First-principles data

Crystal, Space group, System, Method, Remark, Result, experiment
BaBi2F12, "P-1, triclinic", -, HISS, -, computed smallest direct gap 5.813 eV; hole mass (harmonic mean over directions) 5.072 m_e, -
V2RhPt3, "Pmm2, orthorhombic", -, WC, doubtful: it includes the strain energy of another functional's geometry, formation energy -0.52 eV/atom, -
Ba4Ag2N, "P21/m, monoclinic", "(010) facet, d_slab = 7.7 Å", optB88-vdW, -, computed band gap 0.00 eV, -
Ga3Al3Sb2PAs3, "Cm, monoclinic", "(010) facet, d_slab = 18.4 Å", HSE, -, ionization energy 5.32 eV, -
NbPd2, -, "(110)-oriented slab, t ≈ 9 Å, outermost Nb atoms replaced with Hf", HSE12s, -, computed band gap 0.00 eV, -
Rb2MnHgCl6, "Fm-3m, cubic", "(100) facet, d_slab = 14.4 Å", HISS, not the ground state, ionization energy 7.28 eV, -
SrAu2Zn2, "I4/mmm, tetragonal", "(100) facet, d_slab = 8.4 Å", HSE, doubtful: it includes the strain energy of another functional's geometry, surface energy 0.81 J/m2, -
Ag2PbGeS4, "Ama2, orthorhombic", -, HSE, -, computed widest gap near the Fermi level 2.539 eV; computed gap between filled and empty levels 2.539 eV, band gap = 1.68 eV (orthorhombic)
OsTe2, Pnnm, "(010) surface, 16.0 Å film", N12, -, surface energy 1.08 J/m2, -
ordered Zr0.5Ti0.5SnSe4, "P3m1, trigonal", "Pb_Sn (site 2 of 2), 1/6 substitution", r²SCAN0+SOC, -, computed widest gap near the Fermi level 1.289 eV; computed gap between filled and empty levels 1.289 eV, -
lautite (CuAsS), Pnma, "P substituting for As, 1 in 16", MACE-MPA-0 (machine-learned potential), -, substitution energy -0.01 eV, -
B2 cobalt monoaluminide, "Pm-3m, cubic", "B_Al, doped with 6.25% boron", HSE12, "doubtful: the k-mesh, or the interpolation on it, may be too coarse", density of states within about 0.4 eV of the Fermi level 0.226 states/eV per atom, -
ordered Ga0.375Al0.625P, "Amm2, orthorhombic", "Si_P (site 5 of 6), 1/16 substitution", HSE, doubtful, net spin moment of the cell 1 μB, -
CaLa2Zn, "P4/mmm, tetragonal", "neutral V_Ca, pure-element reservoirs, 32-atom supercell", GGA-PBEsol, -, formation energy 1.30 eV, -
Ba2IrCuS5O, Cm, -, r²SCAN, doubtful: it includes the strain energy of another functional's geometry, formation energy -1.10 eV/atom, -
TaRh3, "R-3m, rhombohedral", "(0001) facet, d_slab = 11.0 Å", r²SCAN+SOC, -, work function 4.90 eV, -